Q: What does r²SCAN give for an O atom (bonded to 3 In and 1 Ga; 2.75 Å from the defect) at an O vacancy holding two H (charge +2; as one H on metal and a hydroxyl; the missing O was bonded to 2 In, 1 Ga and 1 Zn; nearest metals In at 2.1 Å, Zn at 2.2 Å, In at 2.2 Å, Ga at 2.4 Å and Ga at 3.7 Å) in amorphous phase of In-Ga-Zn-O with 10:1:1 cation stoichiometry (remark: such values missed their lab check; a learned potential made the glass; the sign means little, as η is near 1)?
A: The NQCC C_Q for ¹⁷O is -2.68 MHz and the quadrupolar asymmetry is 0.95.

Task: estimate the r²SCAN with semicore states result for an O atom (bonded to 4 In at 2.20 to 2.40 Å) in amorphous In-Ga-Zn oxide (In:Ga:Zn = 4:2:3) (defect-free, quenched sample 3) (remark: such values missed their lab check; a learned potential made the glass).
Answer: NQCC C_Q for ¹⁷O -2.49 MHz

Task: estimate the LAK on r²SCAN geometries result for an O atom (bonded to 2 In and 1 Zn; to 3 In and 1 Zn without the defect; 3.42 Å from the defect) at interstitial H (charge -1; as a hydroxyl; nearest metals Ga at 2.5 Å, In at 2.8 Å, Zn at 2.8 Å, Zn at 3.2 Å and Ga at 3.3 Å) in amorphous phase of In-Ga-Zn-O with 3:1:2 cation stoichiometry (remark: such values missed their lab check; a learned potential made the glass; it may ionize in a larger cell; metals trap two of the electrons, and in HSE06 such forms are almost never as stable as charge +1).
Answer: NQCC C_Q for ¹⁷O 4.50 MHz

Task: estimate the LAK on r²SCAN geometries result for an O atom (bonded to 1 In, 1 Ga and 1 Zn; 2.67 Å from the defect) at interstitial H (charge +1; as a hydroxyl; nearest metals In at 2.6 Å, In at 2.8 Å, In at 2.8 Å, In at 3.0 Å and Ga at 3.1 Å) in amorphous phase of In-Ga-Zn-O with 2:1:1 cation stoichiometry (remark: such values missed their lab check; a learned potential made the glass).
Answer: NQCC C_Q for ¹⁷O 5.20 MHz

Task: estimate the LAK on r²SCAN geometries result for an O atom (bonded to 1 In and 2 Ga; 2.18 Å from the defect) at interstitial H (charge +1; as a hydroxyl; nearest metals Ga at 2.4 Å, Zn at 2.5 Å, Ga at 2.9 Å, In at 3.0 Å and In at 3.0 Å) in amorphous In-Ga-Zn oxide (In:Ga:Zn = 1:3:2) (remark: such values missed their lab check; a learned potential made the glass).
Answer: NQCC C_Q for ¹⁷O 4.51 MHz

Q: What does r²SCAN give for an O atom (bonded to 2 In, 1 Ga and 1 Zn; 3.52 Å from the defect) at an O vacancy (charge 0; the missing O was bonded to 2 In, 1 Ga and 1 Zn; nearest metals Zn at 1.8 Å, In at 1.9 Å, In at 2.7 Å, Ga at 3.3 Å and Ga at 3.5 Å) in amorphous InGaZnO$_4$ generated with a cooling rate of 270 K/ps (remark: such values missed their lab check; a learned potential made the glass; includes a lasting rearrangement of the glass)?
A: The NQCC C_Q for ¹⁷O is -3.32 MHz and the quadrupolar asymmetry is 0.29.

Q: What does LAK on r²SCAN geometries give for an O atom (bonded to 1 In and 2 Ga; 3.98 Å from the defect) at interstitial H (charge -1; as a hydroxyl; nearest metals Zn at 2.5 Å, Ga at 2.5 Å, In at 2.8 Å, Zn at 2.8 Å and In at 3.0 Å) in amorphous phase of In-Ga-Zn-O with 2:2:1 cation stoichiometry (remark: such values missed their lab check; a learned potential made the glass; metals trap two of the electrons, and in HSE06 such forms are almost never as stable as charge +1)?
A: The NQCC C_Q for ¹⁷O is 4.49 MHz.

Task: estimate the LAK on r²SCAN geometries result for an O atom (bonded to 2 In and 1 Ga; 3.30 Å from the defect) at an O vacancy (charge +2; the missing O was bonded to 1 In and 2 Ga; nearest metals In at 1.8 Å, Ga at 2.1 Å, Ga at 2.9 Å, Zn at 3.2 Å and Ga at 3.3 Å) in amorphous phase of In-Ga-Zn-O with 1:2:1 cation stoichiometry (remark: such values missed their lab check; a learned potential made the glass).
Answer: NQCC C_Q for ¹⁷O 5.13 MHz

Task: estimate the r²SCAN result for an O atom (bonded to 1 In and 3 Zn; 3.01 Å from the defect) at an O vacancy holding one H (charge +1; as H on metal; the missing O was bonded to 1 In and 3 Zn; nearest metals Zn at 1.7 Å, In at 2.1 Å, Zn at 2.2 Å, Zn at 2.5 Å and Zn at 3.1 Å) in amorphous In-Zn oxide (In:Zn = 1:3) (remark: such values missed their lab check; a learned potential made the glass).
Answer: NQCC C_Q for ¹⁷O -1.90 MHz and quadrupolar asymmetry 0.63

Q: What does r²SCAN give for an O atom (neighbours Ga at 1.85 Å (which has 4 O), Zn at 1.93 Å (4 O), Zn at 2.05 Å (4 O), Zn at 2.12 Å (4 O); 3.62 Å from the defect) at an O vacancy holding one H (charge +1; as H on metal; the missing O was bonded to 1 In, 1 Ga and 1 Zn; nearest metals Ga at 1.6 Å, Zn at 2.0 Å, In at 2.4 Å, Zn at 3.5 Å and Zn at 3.7 Å) in amorphous In-Ga-Zn oxide (In:Ga:Zn = 2:1:2) (remark: such values missed their lab check; a learned potential made the glass)?
A: The NQCC C_Q for ¹⁷O is -3.17 MHz and the quadrupolar asymmetry is 0.16.

Task: estimate the LAK on r²SCAN geometries result for an O atom (bonded to 4 In; 3.09 Å from the defect) at interstitial H (charge +1; as a hydroxyl; nearest metals In at 2.6 Å, In at 2.7 Å, In at 2.8 Å, Ga at 2.8 Å and In at 3.0 Å) in amorphous phase of In-Ga-Zn-O with 3:1:1 cation stoichiometry (remark: such values missed their lab check; a learned potential made the glass; the sign means little, as η is near 1).
Answer: NQCC C_Q for ¹⁷O 0.91 MHz

Task: estimate the HSE06 on r²SCAN geometries result for an O atom (bonded to 1 Ga and 2 Zn; 3.56 Å from the defect) at interstitial H (charge +1; as a hydroxyl; nearest metals Zn at 2.4 Å, Zn at 2.6 Å, Zn at 2.6 Å, Zn at 3.0 Å and Ga at 3.0 Å) in amorphous Ga-Zn oxide (Ga:Zn = 1:5) (remark: such values missed their lab check; a learned potential made the glass).
Answer: NQCC C_Q for ¹⁷O 5.25 MHz

Q: What does HSE06 on r²SCAN geometries give for an O atom (bonded to 2 In and 2 Zn; 3.85 Å from the defect) at interstitial H (charge -1; as H on metal; nearest metals In at 1.9 Å, In at 2.0 Å, In at 2.2 Å, In at 3.2 Å and Zn at 3.3 Å) in indium zinc oxide (amorphous, 5 In per 1 Zn) (remark: such values missed their lab check; a learned potential made the glass; usually not the lowest form at this charge; the sign means little, as η is near 1)?
A: The NQCC C_Q for ¹⁷O is -2.73 MHz.

Q: What does HSE06 on r²SCAN geometries give for an O atom (bonded to 1 In and 3 Zn; to 2 In and 3 Zn without the defect; 2.69 Å from the defect) at interstitial H (charge -1; as H on metal; nearest metals Zn at 1.5 Å, In at 2.2 Å, Zn at 2.5 Å, In at 2.6 Å and Zn at 2.8 Å) in amorphous In-Zn oxide (In:Zn = 1:2) (remark: such values missed their lab check; a learned potential made the glass; usually not the lowest form at this charge; includes a lasting rearrangement of the glass)?
A: The NQCC C_Q for ¹⁷O is 3.74 MHz.

Task: estimate the LAK on r²SCAN geometries result for an O atom (bonded to 3 In and 1 Zn at 2.07 to 2.23 Å) in indium zinc oxide (amorphous, 1 In per 1 Zn) (defect-free, melt-quenched sample 4) (remark: such values missed their lab check; a learned potential made the glass).
Answer: NQCC C_Q for ¹⁷O 3.16 MHz

Q: What does HSE06 on r²SCAN geometries give for an O atom (bonded to 3 Ga; 2.58 Å from the defect) at an O vacancy holding two H (charge +2; as one H on metal and a hydroxyl; the missing O was bonded to 3 Ga; nearest metals Ga at 1.6 Å, Ga at 2.0 Å, Ga at 2.3 Å, Zn at 3.1 Å and Ga at 3.2 Å) in amorphous Ga-Zn oxide (Ga:Zn = 2:1) (remark: such values missed their lab check; a learned potential made the glass)?
A: The NQCC C_Q for ¹⁷O is 5.86 MHz.

Q: What does HSE06 on r²SCAN geometries give for an O atom (bonded to 2 In and 1 Zn; 2.90 Å from the defect) at an O vacancy holding one H (charge +1; as H on metal; the missing O was bonded to 4 In; nearest metals In at 2.1 Å, In at 2.2 Å, In at 2.6 Å, In at 3.0 Å and In at 3.5 Å) in indium zinc oxide (amorphous, 2 In per 1 Zn) (remark: such values missed their lab check; a learned potential made the glass)?
A: The NQCC C_Q for ¹⁷O is 5.43 MHz.

Task: estimate the HSE06 on r²SCAN geometries result for an O atom (bonded to 1 In and 2 Ga at 1.84 to 2.11 Å) in indium gallium oxide (amorphous, 1 In per 1 Ga) (defect-free, melt-quenched sample 4) (remark: such values missed their lab check; a learned potential made the glass).
Answer: NQCC C_Q for ¹⁷O 6.95 MHz

Task: estimate the HSE06 on r²SCAN geometries result for an O atom (bonded to 3 Ga; 2.99 Å from the defect) at an O vacancy holding one H (charge -1; as H on metal; the missing O was bonded to 3 Ga; nearest metals Ga at 1.5 Å, Ga at 1.7 Å, Ga at 2.2 Å, Ga at 2.9 Å and Ga at 3.4 Å) in non-crystalline Ga$_2$O$_3$ (remark: such values missed their lab check; a learned potential made the glass; metals trap two of the electrons, and in HSE06 such forms are almost never as stable as charge +1; includes a lasting rearrangement of the glass).
Answer: NQCC C_Q for ¹⁷O 3.53 MHz

Task: estimate the LAK on r²SCAN geometries result for an O atom (bonded to 4 In at 2.09 to 2.35 Å) in non-crystalline In$_2$O$_3$ (defect-free, melt-quenched sample 3) (remark: such values missed their lab check; a learned potential made the glass).
Answer: NQCC C_Q for ¹⁷O -3.42 MHz

Q: What does HSE06 on r²SCAN geometries give for an O atom (bonded to 1 Ga and 3 Zn at 1.90 to 2.08 Å) in amorphous In-Ga-Zn oxide (In:Ga:Zn = 1:1:2) (defect-free, quenched sample 2) (remark: such values missed their lab check; a learned potential made the glass)?
A: The NQCC C_Q for ¹⁷O is -1.39 MHz.

Q: What does LAK on r²SCAN geometries give for an O atom (bonded to 2 Ga and 1 Zn; 3.07 Å from the defect) at interstitial H (charge -1; as H on metal; nearest metals Zn at 1.7 Å, Zn at 1.8 Å, Ga at 2.5 Å, Zn at 3.1 Å and Ga at 3.3 Å) in gallium zinc oxide (amorphous, 1 Ga per 1 Zn) (remark: such values missed their lab check; a learned potential made the glass; usually not the lowest form at this charge)?
A: The NQCC C_Q for ¹⁷O is 5.17 MHz.

Task: estimate the HSE06 on r²SCAN geometries result for an O atom (bonded to 1 Ga and 3 Zn; 3.10 Å from the defect) at an O vacancy holding two H (charge 0; as two H on metals; the missing O was bonded to 1 Ga and 3 Zn; nearest metals Zn at 2.0 Å, Zn at 2.1 Å, Ga at 2.6 Å, Zn at 2.8 Å and Zn at 3.3 Å) in amorphous phase of In-Ga-Zn-O with 1:3:6 cation stoichiometry (remark: such values missed their lab check; a learned potential made the glass).
Answer: NQCC C_Q for ¹⁷O 3.39 MHz

Task: estimate the r²SCAN result for an O atom (bonded to 4 Zn; 3.17 Å from the defect) at an O vacancy (charge 0; the missing O was bonded to 2 In, 1 Ga and 1 Zn; nearest metals Ga at 1.7 Å, In at 2.1 Å, In at 2.4 Å, Zn at 2.7 Å and Zn at 2.9 Å) in amorphous phase of In-Ga-Zn-O with 2:1:3 cation stoichiometry (remark: such values missed their lab check; a learned potential made the glass; it may ionize in a larger cell).
Answer: NQCC C_Q for ¹⁷O 1.53 MHz and quadrupolar asymmetry 0.64

Q: What does LAK on r²SCAN geometries give for an O atom (of a hydroxyl; neighbours Zn at 2.02 Å (which has 4 O), Zn at 2.14 Å (3 O), In at 2.16 Å (5 O); H at 0.984 Å; 0.98 Å from the defect) at interstitial H (charge -1; as a hydroxyl; nearest metals Ga at 2.5 Å, Zn at 2.6 Å, Zn at 2.6 Å, In at 2.6 Å and Zn at 2.7 Å) in amorphous In-Ga-Zn oxide (In:Ga:Zn = 1:1:4) (remark: such values missed their lab check; a learned potential made the glass; it may ionize in a larger cell; metals trap two of the electrons, and in HSE06 such forms are almost never as stable as charge +1)?
A: The NQCC C_Q for ¹⁷O is -5.79 MHz and the quadrupolar asymmetry is 0.57.

Task: estimate the LAK on r²SCAN geometries result for an O atom (bonded to 1 Ga and 2 Zn; to 1 Ga and 3 Zn without the defect; 3.17 Å from the defect) at an O vacancy holding two H (charge 0; as two H on metals; the missing O was bonded to 1 Ga and 3 Zn; nearest metals Zn at 1.6 Å, Ga at 1.9 Å, Zn at 1.9 Å, Zn at 3.0 Å and Zn at 3.2 Å) in gallium zinc oxide (amorphous, 1 Ga per 2 Zn) (remark: such values missed their lab check; a learned potential made the glass).
Answer: NQCC C_Q for ¹⁷O 2.89 MHz

Q: What does r²SCAN give for an O atom (bonded to 3 Ga; 1.78 Å from the defect) at interstitial H (charge +1; as a hydroxyl; nearest metals Ga at 2.4 Å, Ga at 2.6 Å, Ga at 2.6 Å, Ga at 2.8 Å and Ga at 3.4 Å) in gallium zinc oxide (amorphous, 5 Ga per 1 Zn) (remark: such values missed their lab check; a learned potential made the glass; includes a lasting rearrangement of the glass)?
A: The NQCC C_Q for ¹⁷O is -3.82 MHz and the quadrupolar asymmetry is 0.77.

Task: estimate the LAK on r²SCAN geometries result for an O atom (neighbours Ga at 1.82 Å (which has 4 O), Zn at 1.85 Å (4 O), In at 2.22 Å (4 O); 3.37 Å from the defect) at an O vacancy (charge 0; the missing O was bonded to 3 In and 1 Ga; nearest metals Ga at 1.5 Å, In at 1.8 Å, In at 2.3 Å, In at 2.8 Å and In at 3.8 Å) in amorphous In-Ga-Zn oxide (In:Ga:Zn = 4:1:1) (remark: such values missed their lab check; a learned potential made the glass).
Answer: NQCC C_Q for ¹⁷O 5.47 MHz and quadrupolar asymmetry 0.29